Experimentally, Cu3SbS4 (famatinite, I-42m) has a band gap of 0.74 eV (298 K). According to HSE06, Cu₃SbS₄ [Amm2, #38] (Ima2-ordered) (remark: doubtful: a label or description may not fit the structure that was computed) has a calculated band gap of 0.00 eV.

At the LDA (VWN) level, Li₈Sn [I4/mmm, #139] shows a calculated band gap of 0.00 eV.

According to HSE06+D3(BJ), Sn2SSe3 [P3m1] has a calculated band gap of 0.00 eV.

According to HSE06, La₆In₃PSe₂ [C2/m, #12] has a calculated band gap of 0.00 eV.

According to WC, BaLaTi₂S₅ [P4/mmm, #123] has a calculated band gap of 0.00 eV.

At the rev-vdW-DF2 level, Mg₃Zn₅S₆Te₂ [P3m1, #156] shows a calculated band gap of 0.40 eV.

At the r2SCAN level, PbMg₂ZnSe₄ [Pm, #6] shows a calculated band gap of 1.34 eV.

At the rev-vdW-DF2 level, ordered SnS₁.₅Se₀.₅ [C2/m, #12] shows a calculated band gap of 0.57 eV.

According to PBEsol+D3(BJ), Ga₄Al₄Te₃SeS₄ [P3m1, #156] (uniaxially strained by -1.5% along [112̄0]) has a calculated band gap of 0.81 eV.

According to PBEsol+DMFT, La₂Ni₂SnSiN₂ [P4mm, #99] has a calculated band gap of 0.00 eV.

At the HISS level, NbHfSTe₃ [P3m1, #156] shows a calculated band gap of 0.00 eV.

According to HSE06, TbTlS₂ [R3̄m, #166] has a calculated band gap of 2.00 eV.